crystal  space group  case  method  remark  result
N on O's site in amorphous In-Ga-Zn oxide (In:Ga:Zn = 4:1:1)  -  at an O site originally bonded to Ga at 1.82 Å, In at 2.11 Å, In at 2.17 Å, Fermi level at the conduction band minimum, against ½N2 and ½O2  DD-PBE0  a learned potential made the glass; not checked against measurements, and a related check on crystals missed; one site in one model  formation energy at charge +1 5.95 eV; formation energy at charge -1 4.14 eV
reaction COH* → OH* + C* on Sc/Si-terminated ScSi(010) (axes c < a < b)  -  -  harmonic transition-state theory on rev-vdW-DF2  this method missed its lab check on barriers; the program warned about an electronic state; no saddle, as the path falls straight to the products  log10(k1/s⁻¹), forward step, T = 200 °C 12.4; log10(k1/s⁻¹), forward step, T = 300 °C 12.4; log10(k1/s⁻¹), forward step, T = 400 °C 12.4
slab model of the orthorhombic Pca21 HfO₂ (110) surface (free-standing, 8 cation layers)  -  polar axis c, bare  HSE06 on r2SCAN+rVV10 geometries  this method missed its lab check; the k-mesh can miss a band edge  bulk-referenced ionization potential (average of the two surfaces) 6.92 eV
β-silicon nitride  -  P substituting for Si, charge -1, P relaxed off the site, like an interstitial beside a vacancy, no free-carrier scattering, 1e20 defects/cm³, averaged over directions  r2SCAN + T-matrix and Boltzmann transport  this method missed its lab check on dopants that give free carriers; the defect's scattering is probably a little low; this method makes the pure crystal's conductivity far too high  κL at 200 K 172 W m-1 K-1; κL at 400 K 86.0 W m-1 K-1; κL at 600 K 58.7 W m-1 K-1
AlHCp adsorbed on Al-terminated Al3Ta(110)  -  -  rev-vdW-DF2  -  net atoms-in-molecules (AIM) charge of the adsorbate -0.46 e; ΔΦ upon adsorption (1 adsorbate per 1.4 nm²) -0.35 eV; largest harmonic frequency of the adsorbed species 3129 cm^-1
bare monoclinic WO₃(001) substrate  -  ordered monolayer of the carboxylic acid C7H6O2 (R-COOH → RCOO* + H*, R = phenyl, H* on a surface anion), 1.84 molecules per nm², 1 per cell  BEEF-vdW on rev-vdW-DF2 geometries  not checked against measurements; protons moved, so the layer isn't quite the equation's product  per-molecule reaction energy ΔEr (from the uncoated surface and gaseous reactant, ΔEr < 0 favorable) -0.93 eV
gas-phase InH₂(OH₂) fragmenting into InH(OH₂) and atomic hydrogen  -  -  r2SCAN-D4//ωB97X-D3(BJ)  not checked against measurements  bond dissociation energy (BDE) at 0 K 1.64 eV
the reaction SiF2I* → SiF2* + I* on Ru/Si-terminated CsCl-type RuSi(110)  -  -  harmonic transition-state theory on rev-vdW-DF2  this method missed its lab check on barriers  log10(k1/s⁻¹), forward step, T = 200 °C 10.3; log10(k1/s⁻¹), forward step, T = 300 °C 10.7; log10(k1/s⁻¹), forward step, T = 400 °C 11.0; log10 of the reverse rate coefficient in s⁻¹ per surface site at 300 °C, for unit coverages of the reacting species 9.4
silicon-I  -  complex of a substitutional B atom and a substitutional N atom, charge 0, C3v symmetry, local vibrational mode: the highest of 2, 2-fold degenerate  RPBE at r2SCAN's lattice  -  harmonic wavenumber for a supercell of 64 lattice sites with single-k-point sampling 702 cm^-1
cubic yttrium oxide  Ia-3  interstitial P  DD-RSH-CAM  a lower state may be missing; an unsure finite-size correction; the host's gap may be too wide; this method missed its lab check  transition level ε(+5/+3) measured from the VBM 3.63 eV; transition level ε(+5/+3) measured down from the CBM 3.45 eV
amorphous form of In₂O₃  -  In atom (neighbours O at 2.07, 2.09, 2.17, 2.18 and 2.30 Å; nearest metal In at 3.14 Å; 5.12 Å from the defect) at an O vacancy holding one H (charge 0; as H on metal; the missing O was bonded to 3 In; nearest metals In at 1.6 Å, In at 2.1 Å, In at 2.4 Å, In at 3.1 Å and In at 3.8 Å)  HSE06 on r2SCAN geometries  a learned potential made the glass; this form is never the stable one in HSE06  s-projected atomic spin population (PAW sphere) 0.004 electrons; p-electron spin moment of the atom within its PAW sphere 0.002 electrons; atomic d spin population ρd within the PAW radius 0.001 electrons
bare Pt(111)  -  reaction Hf(NMe2)4 → C8H23HfN4* + H* (by C-H scission; Hf(NMe2)4 = tetrakis(dimethylamido)hafnium) at a full inhibitor layer of trimethoxy(propyl)silane (bound by Si(nPr)(OMe)3 → SiC6H15O3* + ½ H2; 1.8 per nm²), 1.67 nm² cell, gas at 10 Pa  transition-state theory on r2SCAN+rVV10  not checked against measurements; with estimated vibrations  Arrhenius Ea of the reaction from the adsorbed state at 250 °C 0.74 eV; log10 A (s⁻¹), reaction from the adsorbed state, 250 °C 13.1; log10 k_fwd (k_fwd in s⁻¹, adsorbed reactant) at 250 °C 6.0; log10 of the reverse rate constant in s⁻¹ at 250 °C 2.9; log10 of the reactive sticking coefficient at 250 °C -7.1
clean α-quartz SiO₂(0001) with its dangling bonds closed by Si-O-Si linkages  -  reaction MeOH → OMe* + H* (dissociative adsorption), 1.44 nm² cell  HSE06-D3(BJ)//r2SCAN+rVV10 with a ωB97M-V cluster correction  r2SCAN+rVV10 missed its lab check on barriers; a higher saddle may lie on the way; may be largely strain; the saddle covers only part of the step; the saddle may be that of another motion  barrier height ΔE‡ referenced to the adsorbed reactant state 1.73 eV; transition-state energy relative to the separated reactants 1.46 eV
Mn substituting for Ti at the 180° domain wall on (100) in tetragonal PbTiO₃  -  with a and b clamped to SrTiO3, charge 0, defect at (0.5, 0.5, 0.5) of the non-polar parent's cell, one defect per 65 Å² of wall  r2SCAN+rVV10  -  distance from Mn to its nearest bonded neighbor at the lowest-energy domain-wall site 1.82 Å; Bader charge on Mn at the lowest-energy domain-wall site 1.99 e; magnetic moment of Mn (at its best place at the wall) 2.66 μB; d_min(Mn) in the preferred domain 1.78 Å; Bader charge on Mn in the energetically favoured domain 1.98 e; magnetic moment of Mn (in its preferred domain) 2.63 μB
CaRu2As2  I4/mmm  r2SCAN structure  HSE06 hybrid DFT  -  mean Fermi velocity vF 7.54 ×10⁵ m/s
cubic Pd₃TlH  Pm-3m  r2SCAN structure  r2SCAN with spin–orbit coupling  -  ρ₀ × λ, isotropic constant electron mean free path 47.4 ×10⁻¹⁶ Ω m²
SiBrI* → SiBr* + I* on Si-terminated HfSi(210) (b < c < a)  -  -  optB88-vdW//rev-vdW-DF2  not checked against measurements  reaction energy with each species adsorbed separately -0.17 eV
zinc-blende silicon carbide  -  H substituting for C, with the pure elements as reservoirs  HSE06 hybrid DFT  not checked against measurements  formation energy ΔEf with the Fermi level at the center of the bandgap 4.01 eV; most stable charge state with the Fermi level at midgap 1 e; formation energy (charge +3, Fermi level at VBM) 1.11 eV; formation energy (charge +1, Fermi level at VBM) 2.89 eV; formation energy (charge 0, Fermi level at VBM) 4.94 eV
amorphous Ga2O3  -  reaction Ga-O + H2O → Ga-OH + H-O of one molecule with one Ga-O bond, mean over 3 typical bonds  PBE0-D3(BJ) on r2SCAN+rVV10 geometries  the same calculation in r2SCAN+rVV10 missed its lab check on reaction energies; a learned potential made the glass; the search is unsure in glasses with a metal; many such bonds gave no path; at some sites the attacked bond doesn't fully break  ΔE_rxn (vs. free molecule + empty glass, negative = favourable) -0.15 eV
amorphous organosilicate dielectric (SiCOH) averaging 0.67 methyl groups per silicon atom (simulated as Si₂₇C₁₈O₄₅H₅₄)  -  one Ar atom, at one cell's lowest site, centred 2.71 Å from the nearest atom of the undisturbed glass, closest contact Ar to H 2.83 Å  r2SCAN+rVV10  not checked against measurements; the glass is a bond-switching model  insertion energy (from the gas phase, negative when bound) -0.17 eV; ZPE correction to the solution energy 0.01 eV
gaseous Zr(NEt2)2  -  name: bis(diethylamido)zirconium  ωB97M-V//ωB97X-D3(BJ)  a ground state's spin is unsure; spin-contaminated  singlet–triplet splitting ΔEST (triplet minus singlet, no ZPE) 0.14 eV
O_i near the a-Al₂O₃/a-InGaZnO₄ interface  -  0.5 Å into the amorphous InGaZnO4 from interface 1, bonded to 1 O at charge +2, bonded to 2 Ga + 1 Zn at charge -2  HSE06 hybrid DFT  one site in one model; a metastable level; includes a wider rearrangement of the stack; the defect moves or rebonds away from this site; not converged with the cell's size; this method missed its lab check; includes rebonding  unrelaxed trap level (-1 → -2, initial-state geometry) above the valence band top of amorphous InGaZnO₄ 2.83 eV; relaxation energy after the vertical transition from charge -1 to -2 1.79 eV; configuration coordinate displacement ΔQ for the -1/-2 transition 9.2 amu^½ Å
reaction Rh(CH2CHCH2)3(g) + 9/2 N2H4(g) → Rh(s) + 6 HCN(g) + 15/2 H2(g) + 3/2 N2(g) + 3 CH4(g)  -  -  ωB97M-V with measured sublimation enthalpies  this method missed its lab check  enthalpy change of the reaction at 298 K -0.54 eV
HfO₂ in the polar orthorhombic Pca2_1 structure with La replacing 6.25% and Gd replacing 6.25% of the cations, charge-balanced by vacancies on 3.12% of the O sites  -  stress-free, one quasi-random Hf28La2Gd2O62 cell  r2SCAN+rVV10  -  density 9.965 g/cc; effective polar vibrational mode frequency 280 cm^-1
polar orthorhombic ZrO₂ with Ge substituting for 6.25% of the cations  -  stress-free, one quasi-random Zr30Ge2O64 cell, single domain, axis 1 the long one and 3 along the polarization as counted from fluorite  DFT (PBEsol)  not checked against measurements  piezoelectric stress coefficient e33 -1.76 C m⁻²; piezoelectric stress coefficient e31 -2.18 C m⁻²; piezoelectric stress coefficient e32 -2.04 C m⁻²; piezoelectric stress coefficient e15 -0.38 C m⁻²; piezoelectric stress coefficient e24 1.03 C m⁻²
Cu (111), bare  -  reaction HexSH → SH* + C6H13* (HexSH = hexanethiol), 0.88 nm² cell  r2SCAN+rVV10  not checked against measurements  E(adsorbed products) − E(separated reactants) -1.58 eV
bond-breaking step that turns adsorbed CCN into adsorbed C2 plus nitrogen adatom on Al/Ir-terminated IrAl(110)  -  -  r2SCAN+rVV10//rev-vdW-DF2  not checked against measurements  reaction energy with each species adsorbed separately -0.50 eV
amorphous ternary oxide containing gallium and zinc in a mole ratio of 1 to 1  -  15 O atoms (those within 4 Å of the defect) at an O vacancy holding two H (charge 0; as two H on metals; the missing O was bonded to 2 Ga and 2 Zn; nearest metals Ga at 1.9 Å, Zn at 2.3 Å, Zn at 2.7 Å, Zn at 3.0 Å and Ga at 3.0 Å)  r2SCAN meta-GGA  not checked against measurements; a learned potential made the glass  average defect-induced change in the initial-state O 1s binding energy of the same atoms 0.00 eV
cubic Mo (molybdenum)  Im-3m  free-standing (111) slab, 1.37 nm thick,, 15 atomic layers, 300 K, current along [1-21]  PBEsol + non-self-consistent spin-orbit coupling on rescaled r2SCAN geometries  not checked against measurements  Sharvin conductance per unit width with EF shifted by -0.2 eV 10.9 G₀/nm; Sharvin conductance per unit width with EF shifted by -0.1 eV 8.82 G₀/nm; Sharvin conductance per unit width with EF shifted by +0.1 eV 8.21 G₀/nm; Sharvin conductance per unit width with EF shifted by +0.2 eV 7.06 G₀/nm
aqueous cleavage of the Si-O bond of Si(OH)-O at a bridgehead of the cage Si(OSiH2O)3SiH (a cluster model of SiO2) by water  -  3 further explicit waters, in pure water, associative path  ωB97M-V/SMD//B3LYP-D4  this method missed its lab check  Δ‡G at 25 °C (greatest increase from the reactants or any preceding local minimum) 93.5 kJ/mol; log10(k_Eyring/s⁻¹) per bond at 25 °C in pure water -3.6
Cu2O(100) with 5.6 bridging OH per nm² (a model of copper's native oxide)  -  reaction [C2H3O2]* + Ru(tmm)(CO)3 → [C2H3O2]Ru(tmm)(CO)2* + CO (Ru(tmm)(CO)3 = tricarbonyl(trimethylenemethane)ruthenium) at a full inhibitor layer of acetic acid (bound by AcOH + OH* → C2H3O2* + H2O; 5.6 per nm²), 1.43 nm² cell, gas at 10 Pa  transition-state theory on rev-vdW-DF2//r2SCAN+rVV10  not checked against measurements; an unconfirmed saddle; with estimated vibrations  Arrhenius Ea of the reaction from the adsorbed state at 250 °C 1.93 eV; log10 k_fwd (k_fwd in s⁻¹, adsorbed reactant) at 250 °C -6.2; log10 of the reverse rate constant in s⁻¹ at 250 °C 6.8; log10 of the reactive sticking coefficient at 250 °C -21.3
gaseous TiCl2(NH2)  -  name: amidodichlorotitanium  ωB97X-D3(BJ)  -  zero point energy (ZPE) 0.741 eV; smallest harmonic wavenumber 95 cm^-1; max. harmonic vib. freq. 3651 cm^-1